DFT results

With DFT-r2SCAN, we obtain for GeSiC [Imm2] a cell length a of 3.393 Å, a b-axis lattice constant of 3.426 Å, a unit-cell parameter c of 14.69 Å, a ρ_calc of 4.385 g/cm^3, a mean nearest-neighbour distance of 2.048 Å and a minimum distance from C to its nearest neighbors of 1.978 Å.

With DFT-r2SCAN, we obtain for Ta5W2 [R-3m] a cell length a of 4.631 Å, a unit-cell parameter c of 19.60 Å, a ρ_calc of 17.41 g/cm^3 and a mean nearest-neighbour distance of 2.744 Å.

With DFT-r2SCAN, we obtain for MgHfZrPd [P4mm] a cell length a of 3.270 Å, a unit-cell parameter c of 7.452 Å, a ρ_calc of 8.344 g/cm^3 and a mean nearest-neighbour distance of 2.870 Å.

Calculations on In5P4Sb [Cm] with DFT-HSE06 yield a cell length a of 14.12 Å, a b-axis lattice constant of 4.260 Å, a unit-cell parameter c of 10.44 Å, a ρ_calc of 4.980 g/cm^3, a mean nearest-neighbour distance of 2.580 Å and a cell angle beta (conventional cell) of 119.5 degrees.

With DFT-r2SCAN, we obtain for SrMg2PAs [Cm] a cell length a of 7.543 Å, a b-axis lattice constant of 4.356 Å, a unit-cell parameter c of 7.338 Å, a ρ_calc of 3.335 g/cm^3, a mean nearest-neighbour distance of 2.738 Å and a mean interatomic distance between strontium and its 6 nearest neighbouring atoms of 3.175 Å.

Calculations on ordered In0.4Al0.6As0.6Sb0.4 [Imm2] with DFT-r2SCAN yield a cell length a of 4.265 Å, a b-axis lattice constant of 4.266 Å, a unit-cell parameter c of 30.22 Å, a ρ_calc of 4.705 g/cm^3 and a mean nearest-neighbour distance of 2.576 Å.

Calculations on Bi4Sb2S3 [P-3m1] (+2.25% biaxial strain in the (0001) plane) with HSE06+D3 yield a cell length a of 4.303 Å, a unit-cell parameter c of 16.35 Å, a ρ_calc of 7.446 g/cm^3, a mean nearest-neighbour distance of 2.905 Å, a minimum distance from S to its nearest neighbors of 2.760 Å and a maximum first-shell bond length around sulfur of 3.025 Å.

With DFT-r2SCAN, we obtain for PtPd6Cu [Fm-3m] a cell length a of 7.756 Å, a ρ_calc of 12.77 g/cm^3 and a mean nearest-neighbour distance of 2.742 Å.